Simulation summary

compound; system; functional; remark; segregation energy from a substitutional site in bulk CuAl2 (negative if bound) (most stable site) [eV]
Si substituting for Al at the (112)[1-10] symmetric tilt grain boundary in θ-CuAl2; one solute atom per 0.83 nm²; RPBE; not checked against measurements; -0.03